DFT results

At the SevenNet-0+D3(BJ) (machine-learned potential) level, Cu2AlGaO4 (P-3m1) shows a ΔE_f of -1.75 eV atom⁻¹.

At the PET-OMAD-S+D3(BJ) (machine-learned potential) level, TeSe5 (#5) (C2 ordering, 17% unlike pairs) shows an energy relative to the C2 ordering with 33% unlike pairs of 1.347 meV per atom.

At the LDA level, MgMnSeTe (#25) (remark: not the ground state) shows a computed bandgap of 0.36 eV.

At the MACE-MPA-0 (machine-learned potential) level, PtPd3Ge2Si2 (#38) (remark: without LO-TO splitting) shows a highest optical phonon frequency at Γ of 288 cm-1.

At the PBE level, ordered Sc0.75Ga0.25N (#12) shows a m_e* of 0.32 m_e.

At the PET-OMAD-S (machine-learned potential) level, Ge2BiSc3Te8 (#6) shows a ΔE_f of -0.46 eV atom⁻¹.

At the PBE level, InGa5P5As (#156) (ε_[0001] = -1%, uniaxial) shows a lattice parameter a of 3.981 Å, a c-axis lattice parameter of 19.31 Å, a calculated density of 4.342 g/cm^3, an average distance from each atom to its closest neighbor of 2.395 Å, a minimum distance from Ga to its nearest neighbors of 2.357 Å and a distance from Ga to its farthest first-shell neighbor of 2.465 Å.

At the WC level, lutetium aluminum phosphide (LuAlP2) (#156) (in the unit cell of ScAlP2) shows a computed minimum vertical band gap of 1.684 eV.